Calculated properties

| compound | symmetry | case | theory | remark | result |
|---|---|---|---|---|---|
| Al3Cu2Co | P3m1, trigonal | neutral C in an interstitial position (C_{i}), 54-atom cell, from the pure elements | r²SCAN | - | E_form 1.13 eV |
| BiAuSr2(110) surface | Fm-3m, cubic | 11.1 Å film | HSE12s | doubtful: it includes the strain energy of another functional's geometry | surface energy γ 0.52 J m⁻² |
| AuScBaS3(010) surface | P21/m, monoclinic | 9.8 Å film | HISS | - | electron affinity χ 3.40 eV |
| Ir5Ti | Cmmm, orthorhombic | - | PET-OMAD-S (machine-learned potential) | - | G_VRH 210.6 GPa; polycrystalline Young's modulus (Hill) 521.1 GPa; ν_VRH 0.237; polycrystalline longitudinal elastic wave velocity vl 5.547 km s⁻¹; polycrystalline shear wave velocity 3.255 km s⁻¹; θD from elastic constants 445.2 K |
| CaP2N4 | Cc | Mo substituting for P (site 2 of 2), 1 in 8 | DD-RSH-CAM | - | theoretical max. energy gap near EF 2.948 eV; theoretical HOMO-LUMO energy gap ΔEHL 2.948 eV; total magnetic moment per cell 1 μ_B |
| Ti2FePdSb2 | I-42d | - | r²SCAN | - | hole effective mass (harmonic mean over directions) 0.705 m0 |
| Pt8Nb3Ta | Immm, orthorhombic | - | PET-OMat-S (machine-learned potential) | - | G_VRH 69.12 GPa; polycrystalline Young's modulus (Hill) 188.5 GPa; largest normal-mode wavenumber at the simulation cell's Brillouin-zone center 197.5 1/cm; ν_VRH 0.363; polycrystalline longitudinal elastic wave velocity vl 4.363 km s⁻¹; polycrystalline shear wave velocity 2.021 km s⁻¹ |
| Zr2N | I41/amd, tetragonal | - | WC | doubtful: it includes the strain energy of another functional's geometry | heat of formation -1.38 eV per atom |
| Zr2PtSi2 | P4/mbm | (100) surface, 12.7 Å film | HISS+SOC | doubtful: it includes the strain energy of another functional's geometry | surface energy γ 2.12 J m⁻² |
| PtRu2Ta | P4/mmm, tetragonal | neutral C in an interstitial position (C_{i}), 32-atom cell | r²SCAN | - | maximum atomic displacement in the host lattice 0.101 Å |
| geikielite (TiMgO3) | - | substitutional Pd on the Mg site (Pd_{Mg}), 1 in 8 | HSE | - | ΔE_sub 5.85 eV |
| MnSn4Te5 | I4 | (110) surface, 6.9 Å film | HSE12s | not the ground state | electron affinity χ 3.45 eV |
| Ga3FeMg2 | P63/mmc, hexagonal | - | MACE-MPA-0 (machine-learned potential) | without LO-TO splitting | highest-frequency Γ mode without LO–TO splitting 258 1/cm |
| Ge2SbTe4 | C2/m | (110) surface, 3.9 Å film | HSEsol | doubtful: it includes the strain energy of another functional's geometry | surface energy γ 0.26 J m⁻² |
| Ga4InAsSb4 | R3m, rhombohedral | - | r²SCAN | - | DOS near EF (about ±0.4 eV) 0.044 states/eV per atom |
| AlCuPt(110) surface | F-43m, cubic | 4.1 Å film | optB88-vdW | - | work function φ 4.87 eV |